Calculated properties

Compound & Space group & Case & Method & Workfunction [eV] \\
\hline
CS2Se3Y6 & C2/m & (010) surface plane, 17.4 Å film & r2SCAN & 2.70 \\